Computed values

orthorhombic Bi2ZnCaSr in Cmc2_1 (at 600 K) was studied in r²SCAN+rVV10, where its frequency below which phonons contribute 50% of κ_L equals 31 cm-1 and its frequency below which phonons contribute 90% of κ_L equals 128 cm-1.
Within r²SCAN+U, cubic cobaltous fluoride (CoF2) in Pa-3 (at 600 K) is found to have a median heat-carrier MFP of 5.1 nm, a median v_g of heat-carrying phonons of 2.9 km/s and a median lifetime of heat-carrying phonons of 1.6 ps.
monoclinic BeGeAsP in Cc was studied in HSE06+SOC, where its intrinsic charge-carrier density (n_i, 900 K) equals 1.3e+16 cm^-3.
tetragonal FeK2F4 in I4/mmm was studied in r²SCAN+U, where its average on-site harmonic force constant for potassium equals 40 N/m, its average on-site harmonic force constant for iron equals 215 N/m and its average on-site harmonic force constant for fluorine equals 76 N/m.
Within r²SCAN+rVV10, cubic Ba4SiAs4 in P-43n is found to have a Ba RMS displacement per axis at 298 K of 0.111 Å, a Si RMS displacement per axis at 298 K of 0.094 Å and an As RMS displacement per axis at 298 K of 0.108 Å.
Within r²SCAN+SOC, electrons in LiBa2GaS4 in P21/m is found to have a Seebeck coefficient at 900 K and a carrier concentration of 1e+18 cm⁻³ of -553 μV/K, a Seebeck coefficient at 900 K and a carrier concentration of 1e+19 cm⁻³ of -357 μV/K and a Seebeck coefficient at 900 K and a carrier concentration of 1e+20 cm⁻³ of -173 μV/K.
Within HSE06+SOC, holes in Ba2AlTe4 in P21/m is found to have a max. power factor/τ (T = 300 K) of 8.1 ×10¹⁰ W/(m K² s), a max. power factor/τ (T = 600 K) of 0.20 ×10¹⁰ W/(m K² s) and a max. power factor/τ (T = 900 K) of 0.16 ×10¹⁰ W/(m K² s).
Within r²SCAN, tetragonal MoTaN in P4/nmm is found to have a vibrational free energy F_vib at T = 50 K of 57 meV per atom, a vibrational free energy F_vib at T = 100 K of 55 meV per atom, a vibrational free energy F_vib at T = 200 K of 44 meV per atom, a vibrational free energy F_vib at T = 298 K of 25 meV per atom, a vibrational free energy F_vib at T = 600 K of -71 meV per atom and a vibrational free energy F_vib at T = 1000 K of -256 meV per atom.